Task: estimate the PBEsol ΔSCF on r2SCAN+rVV10 geometries result for a surface Mo atom (bonded to 10 Mo, and to Si and C of the adsorbate; 0.1 Å above the adsorbate-free surface's top heavy atom) beside the adsorbed product of the step SiMe3* → SiMe2* + Me* (earlier: SiMe3(NMe2) dissociates at its bond to NMe2) on bare (110)-oriented molybdenum surface (0.89 nm⁻² coverage) (remark: its lab check passed, but had no case like this; the product may have lower forms).
Answer: E_B(Mo 3d5/2) (E_F = 0, calibrated to one experimental line) 227.74 eV and E_B(Mo 3d5/2) − E_B(substrate Mo 3d5/2) -0.15 eV